Q: What does PBEsol give for a neutral S vacancy (VS) (site 2 of 2) in Cd$_5$S$_3$Se$_2$ (Immm, No. 71) (relative to the pure elements, supercell of 30 atoms)?
A: The defect formation enthalpy ΔH$_f$ is 1.92 eV.

Task: estimate the PBEsol result for a neutral O vacancy (VO) (next to 1 Cd, 1 Mg and 2 Zn) in MgCdZn$_4$O$_6$ (P3, No. 143) (relative to the pure elements, supercell of 36 atoms).
Answer: defect formation enthalpy ΔH$_f$ 3.66 eV

Task: estimate the PET-OMat-S (machine-learned potential) result for a neutral Rh vacancy in CaPdRhGe2 (I-4m2) (25-atom cell, from the pure elements).
Answer: defect formation enthalpy ΔH$_f$ 1.42 eV

Task: estimate the HSE06 result for a neutral Ge antisite on the Si site (GeSi) (site 2 of 2) in SnSi$_3$C$_2$Ge$_2$ (Fmm2, No. 42) (relative to the pure elements, supercell of 32 atoms) (remark: doubtful: it includes the strain energy of another functional's geometry).
Answer: defect formation enthalpy ΔH$_f$ -0.04 eV

Task: estimate the PET-MAD-S 1.6 (machine-learned potential) result for a neutral Mo vacancy ($\mathrm{Vac_{Mo}}$) in V$_3$Mo$_2$Rh (P4/mmm, No. 123) (relative to the pure elements, supercell of 24 atoms).
Answer: defect formation enthalpy ΔH$_f$ 3.17 eV

Task: estimate the r2SCAN result for a neutral Al antisite on the Y site (AlY) (11-fold site) in Y$_6$Ga$_2$Al (P-62m, No. 189) (relative to the pure elements, supercell of 27 atoms).
Answer: defect formation enthalpy ΔH$_f$ 0.65 eV

Task: estimate the HSE06 result for a neutral Al antisite on the Au site (AlAu) in HfAuAl (P-6m2, No. 187) (relative to the pure elements, supercell of 36 atoms) (remark: doubtful: it includes the strain energy of another functional's geometry).
Answer: defect formation enthalpy ΔH$_f$ 0.19 eV

Q: What does MACE-MPA-0 (machine-learned potential) give for neutral C in an interstitial position ($\mathrm{C_{i}}$) in Co$_8$Ge (I4/mmm, No. 139) (27-atom supercell, Ge-rich conditions)?
A: The defect formation enthalpy ΔH$_f$ is 0.76 eV.

Q: What does PBEsol+D3(BJ) give for a neutral Cs vacancy (VCs) (next to 6 H) in Cs$_5$H$_4$Br (C2/m, No. 12) (relative to the pure elements, supercell of 30 atoms) (remark: doubtful: it includes the strain energy of another functional's geometry)?
A: The defect formation enthalpy ΔH$_f$ is 2.97 eV.

Q: What does r2SCAN give for a neutral Al vacancy (VAl) in TiFeNiAl (F-43m, No. 216) (relative to the pure elements, supercell of 32 atoms)?
A: The defect formation enthalpy ΔH$_f$ is 4.33 eV.

Q: What does HSE06 give for a neutral N vacancy (VN) (site 1 of 4) in Ti$_5$NbC$_2$N$_4$ (P3m1, No. 156) (relative to the pure elements, supercell of 48 atoms) (remark: doubtful: it includes the strain energy of another functional's geometry)?
A: The defect formation enthalpy ΔH$_f$ is 1.95 eV.

Q: What does PBEsol give for a neutral W vacancy (VW) in WRh$_6$Sn (P4/mmm, No. 123) (relative to the pure elements, supercell of 32 atoms)?
A: The defect formation enthalpy ΔH$_f$ is 4.16 eV.

Q: What does PET-OMat-S (machine-learned potential) give for a neutral Ga vacancy in LaPdGa2Al4 (P4/mmm) (32-atom cell, from the pure elements)?
A: The defect formation enthalpy ΔH$_f$ is 1.26 eV.

Q: What does PBEsol give for a neutral Ti antisite on the Cu site (TiCu) in Ti$_4$MnCu (P4/mmm, No. 123) (relative to the pure elements, supercell of 24 atoms)?
A: The defect formation enthalpy ΔH$_f$ is 0.90 eV.

Q: What does r2SCAN give for a neutral Sc antisite on the Cu site (ScCu) in Sc$_4$IrNiCu$_2$ (R-3m, No. 166) (relative to the pure elements, supercell of 32 atoms)?
A: The defect formation enthalpy ΔH$_f$ is 1.56 eV.

Task: estimate the LDA result for a neutral Ni vacancy (VNi) (site 2 of 3) in Y$_2$Ni$_4$AuAs$_3$ (P-4m2, No. 115) (relative to the pure elements, supercell of 30 atoms) (remark: doubtful: it includes the strain energy of another functional's geometry).
Answer: defect formation enthalpy ΔH$_f$ 0.86 eV

Q: What does r2SCAN give for a neutral Ge antisite on the Si site (GeSi) (site 2 of 3) in Sn$_6$Ge$_7$Si$_3$ (Pm, No. 6) (relative to the pure elements, supercell of 32 atoms)?
A: The defect formation enthalpy ΔH$_f$ is -0.13 eV.

Q: What does r2SCAN give for a neutral Cd antisite on the Zn site (CdZn) (site 1 of 2) in Cd$_2$ZnS$_2$Se (Cm, No. 8) (relative to the pure elements, supercell of 24 atoms)?
A: The defect formation enthalpy ΔH$_f$ is 0.22 eV.

Task: estimate the PBEsol+D3(BJ) result for a neutral O vacancy (VO) (site 2 of 4) in Ge$_3$PO$_4$F$_3$ (P1, No. 1) (relative to the pure elements, supercell of 33 atoms) (remark: doubtful: it includes the strain energy of another functional's geometry).
Answer: defect formation enthalpy ΔH$_f$ 4.13 eV

Task: estimate the r²SCAN+D3(BJ) result for a neutral H interstitial in WMoS4 (P-6m2) (24-atom cell, from the pure elements).
Answer: defect formation enthalpy ΔH$_f$ 1.72 eV

Q: What does rVV10 give for the point defect Va_Te^0 (site 2 of 8) in triclinic WTiMo2Te8 (P1) (24-atom cell, from the pure elements) (remark: doubtful: it relaxed to a cell whose proportions differ from the given one's by over 8%)?
A: The defect formation enthalpy ΔH$_f$ is 1.44 eV.

Q: What does SG4 give for a neutral Au antisite on the Sc site (AuSc) in ScPtAu (I4mm, No. 107) (relative to the pure elements, supercell of 27 atoms)?
A: The defect formation enthalpy ΔH$_f$ is 2.62 eV.

Task: estimate the r²SCAN+SOC result for a neutral Zn vacancy (VZn) (site 1 of 3) in La$_2$RhAu$_3$Zn$_4$ (P-4m2, No. 115) (relative to the pure elements, supercell of 30 atoms).
Answer: defect formation enthalpy ΔH$_f$ 1.05 eV

Task: estimate the PBEsol result for a neutral Cu antisite on the Ge site (CuGe) in Cu$_2$Ge (P4/nmm, No. 129) (24-atom supercell, Cu-rich conditions).
Answer: defect formation enthalpy ΔH$_f$ 0.80 eV